DFT results

rutile-structured TiO2 with Ti-site Zr substitution (1 in 8 f.u.), (110) film at +2% biaxial strain, space group Cm, the ideal rutile cell's axes a ≤ b by PBEsol (remark: the same calculation in r2SCAN+rVV10 missed its lab check; functionals disagree on how polar it is; for one orientation of the dopants; the cell is polar, so this may be a frozen ferroelectric's response; r2SCAN+rVV10 missed a lab check of how strain shifts anatase's soft mode; undoped rutile TiO2 comes out much too soft) -> soft phonon frequency for polarization along a 56 cm-1, soft-mode frequency ωs in the b direction 56 cm-1, c-axis soft-mode frequency 56 cm-1, soft-mode fraction of the ionic dielectric constant along a 0.25, soft-mode fraction of the ionic dielectric tensor component ε_ion,bb 0.25, relative weight of the soft mode in the phonon part of the permittivity (E ∥ c) 0.38
Sr3Ti2O7 in the Ruddlesden-Popper structure with 1 substitutional Ba on the Sr sublattice per 2-formula-unit cell, stress-free, space group Cmmm, the ideal Ruddlesden-Popper cell's axes a ≤ b by PBEsol (remark: the same calculation in r2SCAN+rVV10 missed its lab check) -> soft phonon frequency for polarization along a 80 cm-1, soft-mode frequency ωs in the b direction 80 cm-1, c-axis soft-mode frequency 195 cm-1, soft-mode fraction of the ionic dielectric constant along a 0.38, soft-mode fraction of the ionic dielectric tensor component ε_ion,bb 0.38, relative weight of the soft mode in the phonon part of the permittivity (E ∥ c) 0.26
SrTiO3–LaAlO3 perovskite superlattice with (111) orientation, repeat unit of 2 then 2 cation planes, zero applied stress, P1 symmetry, axes a ≤ b ≤ c of the pseudocubic cell by LDA (remark: the same calculation in r2SCAN+rVV10 missed its lab check; functionals give different space groups; the cell is polar, so this may be a frozen ferroelectric's response; omits the quantum motion that keeps real SrTiO3 non-polar) -> soft phonon frequency for polarization along a 38 cm-1, soft-mode frequency ωs in the b direction 152 cm-1, c-axis soft-mode frequency 36 cm-1, soft-mode fraction of the ionic dielectric constant along a 0.12, soft-mode fraction of the ionic dielectric tensor component ε_ion,bb 0.22, relative weight of the soft mode in the phonon part of the permittivity (E ∥ c) 0.16
Dy-doped rutile TiO2 with 2 Dy replacing Ti and 1 O vacancy per 12 formula units, lowest-energy config. found, stress = 0, SG P1, ideal rutile axes, a ≤ b by LDA (remark: the same calculation in r2SCAN+rVV10 missed its lab check; the rutile cell is partly reconstructed; the rutile cell can't hold a distortion that may lower it; the cell is polar, so this may be a frozen ferroelectric's response; undoped rutile TiO2 comes out much too soft) -> soft phonon frequency for polarization along a 223 cm-1, soft-mode frequency ωs in the b direction 278 cm-1, c-axis soft-mode frequency 49 cm-1, soft-mode fraction of the ionic dielectric constant along a 0.07, soft-mode fraction of the ionic dielectric tensor component ε_ion,bb 0.12, relative weight of the soft mode in the phonon part of the permittivity (E ∥ c) 0.61
perovskite SrHfO3 containing 1 Sr vacancy and 2 interstitial H per 8 formula units, lowest-energy ordering sampled, stress-free Pm structure, pseudocubic axes labeled so that a ≤ b ≤ c by LDA (remark: the same calculation in r2SCAN+rVV10 missed its lab check) -> soft phonon frequency for polarization along a 83 cm-1, soft-mode frequency ωs in the b direction 179 cm-1, c-axis soft-mode frequency 222 cm-1, soft-mode fraction of the ionic dielectric constant along a 0.15, soft-mode fraction of the ionic dielectric tensor component ε_ion,bb 0.18, relative weight of the soft mode in the phonon part of the permittivity (E ∥ c) 0.13
anatase TiO2 supercell of 8 formula units with 1 In substituting for Ti and 1 F for O, lowest arrangement found, stress-free, space group Cmm2, the ideal anatase cell's axes a ≤ b by r2SCAN+rVV10 (remark: this method missed its lab check) -> soft phonon frequency for polarization along a 256 cm-1, soft-mode frequency ωs in the b direction 117 cm-1, c-axis soft-mode frequency 350 cm-1, soft-mode fraction of the ionic dielectric constant along a 0.34, soft-mode fraction of the ionic dielectric tensor component ε_ion,bb 0.28, relative weight of the soft mode in the phonon part of the permittivity (E ∥ c) 0.56
rutile-structured TiO2 with Ti-site Ge substitution (1 in 8 f.u.), (001)-oriented film under -2% epitaxial strain, C2/m symmetry, axes of the ideal rutile cell, a ≤ b by PBEsol (remark: the same calculation in r2SCAN+rVV10 missed its lab check; r2SCAN+rVV10 missed a lab check of how strain shifts anatase's soft mode; undoped rutile TiO2 comes out much too soft) -> soft phonon frequency for polarization along a 80 cm-1, soft-mode frequency ωs in the b direction 80 cm-1, c-axis soft-mode frequency 102 cm-1, soft-mode fraction of the ionic dielectric constant along a 0.19, soft-mode fraction of the ionic dielectric tensor component ε_ion,bb 0.19, relative weight of the soft mode in the phonon part of the permittivity (E ∥ c) 0.39
SrSnO3 perovskite, orthorhombic Pnma film, (110) epitaxy, isotropic in-plane strain -2%, pseudocubic axes b ≥ a by PBEsol (remark: the same calculation in r2SCAN+rVV10 missed its lab check; r2SCAN+rVV10 missed a lab check of how strain shifts anatase's soft mode) -> soft phonon frequency for polarization along a 213 cm-1, soft-mode frequency ωs in the b direction 213 cm-1, c-axis soft-mode frequency 153 cm-1, soft-mode fraction of the ionic dielectric constant along a 0.14, soft-mode fraction of the ionic dielectric tensor component ε_ion,bb 0.14, relative weight of the soft mode in the phonon part of the permittivity (E ∥ c) 0.29
a (111) superlattice of rock-salt MgO and BeO, 4 and 2 cation planes in turn, stress-free, space group Cm, pseudocubic axes a ≤ b ≤ c by PBEsol (remark: the same calculation in r2SCAN+rVV10 missed its lab check; the rock-salt cell is partly reconstructed; functionals give different space groups) -> soft phonon frequency for polarization along a 59 cm-1, soft-mode frequency ωs in the b direction 59 cm-1, c-axis soft-mode frequency 198 cm-1, soft-mode fraction of the ionic dielectric constant along a 0.12, soft-mode fraction of the ionic dielectric tensor component ε_ion,bb 0.13, relative weight of the soft mode in the phonon part of the permittivity (E ∥ c) 0.20
TiO2 (rutile), epitaxial (111) film, 50% of the misfit to RuO2 accommodated elastically, space group C2/m, undistorted rutile axes with a ≤ b by LDA (remark: the same calculation in r2SCAN+rVV10 missed its lab check; its symmetry isn't settled; r2SCAN+rVV10 missed a lab check of how strain shifts anatase's soft mode; undoped rutile TiO2 comes out much too soft) -> soft phonon frequency for polarization along a 103 cm-1, soft-mode frequency ωs in the b direction 103 cm-1, c-axis soft-mode frequency 74 cm-1, soft-mode fraction of the ionic dielectric constant along a 0.63, soft-mode fraction of the ionic dielectric tensor component ε_ion,bb 0.63, relative weight of the soft mode in the phonon part of the permittivity (E ∥ c) 0.53
Ruddlesden-Popper-type Ba2TiO4, (001) film at +2% biaxial strain, space group Cmcm, the ideal Ruddlesden-Popper cell's axes a ≤ b by LDA (remark: the same calculation in r2SCAN+rVV10 missed its lab check; r2SCAN+rVV10 missed a lab check of how strain shifts anatase's soft mode) -> soft phonon frequency for polarization along a 127 cm-1, soft-mode frequency ωs in the b direction 127 cm-1, c-axis soft-mode frequency 193 cm-1, soft-mode fraction of the ionic dielectric constant along a 0.52, soft-mode fraction of the ionic dielectric tensor component ε_ion,bb 0.52, relative weight of the soft mode in the phonon part of the permittivity (E ∥ c) 0.50
anatase-phase TiO2 with 2 B substituted for Ti and 1 O atom removed in a cell of 16 formula units, lowest-energy arrangement identified, zero stress, space group P-1, ideal anatase cell setting with a ≤ b by r2SCAN+rVV10 (remark: this method missed its lab check) -> soft phonon frequency for polarization along a 272 cm-1, soft-mode frequency ωs in the b direction 216 cm-1, c-axis soft-mode frequency 316 cm-1, soft-mode fraction of the ionic dielectric constant along a 0.10, soft-mode fraction of the ionic dielectric tensor component ε_ion,bb 0.22, relative weight of the soft mode in the phonon part of the permittivity (E ∥ c) 0.14
TiO2 (rutile), (110) film clamped to the lattice of IrO2, space group Cmm2, the ideal rutile cell's axes a ≤ b by r2SCAN+rVV10 (remark: this method missed its lab check; the cell is polar, so this may be a frozen ferroelectric's response; r2SCAN+rVV10 missed a lab check of how strain shifts anatase's soft mode; undoped rutile TiO2 comes out much too soft) -> soft phonon frequency for polarization along a 166 cm-1, soft-mode frequency ωs in the b direction 166 cm-1, c-axis soft-mode frequency 251 cm-1, soft-mode fraction of the ionic dielectric constant along a 0.48, soft-mode fraction of the ionic dielectric tensor component ε_ion,bb 0.48, relative weight of the soft mode in the phonon part of the permittivity (E ∥ c) 0.92
anatase polymorph of TiO2 with 2 Sc and 1 W incorporated substitutionally at Ti sites for every 16 formula units, lowest-energy configuration found, zero stress, space group C2, axes of the ideal anatase cell with a ≤ b by PBEsol (remark: the same calculation in r2SCAN+rVV10 missed its lab check; functionals give different space groups) -> soft phonon frequency for polarization along a 38 cm-1, soft-mode frequency ωs in the b direction 38 cm-1, c-axis soft-mode frequency 328 cm-1, soft-mode fraction of the ionic dielectric constant along a 0.28, soft-mode fraction of the ionic dielectric tensor component ε_ion,bb 0.28, relative weight of the soft mode in the phonon part of the permittivity (E ∥ c) 0.51
rutile TiO2 supercell (8 formula units) with 1 Sc and 1 Ta substituting for Ti atoms, lowest-energy configuration in the search, zero-stress geometry, symmetry Cm, a ≤ b along the parent rutile axes by LDA (remark: the same calculation in r2SCAN+rVV10 missed its lab check; functionals give different space groups; the cell is polar, so this may be a frozen ferroelectric's response; undoped rutile TiO2 comes out much too soft) -> soft phonon frequency for polarization along a 49 cm-1, soft-mode frequency ωs in the b direction 49 cm-1, c-axis soft-mode frequency 103 cm-1, soft-mode fraction of the ionic dielectric constant along a 0.28, soft-mode fraction of the ionic dielectric tensor component ε_ion,bb 0.28, relative weight of the soft mode in the phonon part of the permittivity (E ∥ c) 0.33
CaTiO3 perovskite, (001) film clamped to the lattice of SrRuO3, space group Pmn21, pseudocubic axes a ≤ b by r2SCAN+rVV10 (remark: this method missed its lab check; the cell is polar, so this may be a frozen ferroelectric's response; r2SCAN+rVV10 missed a lab check of how strain shifts anatase's soft mode) -> soft phonon frequency for polarization along a 134 cm-1, soft-mode frequency ωs in the b direction 134 cm-1, c-axis soft-mode frequency 154 cm-1, soft-mode fraction of the ionic dielectric constant along a 0.14, soft-mode fraction of the ionic dielectric tensor component ε_ion,bb 0.14, relative weight of the soft mode in the phonon part of the permittivity (E ∥ c) 0.13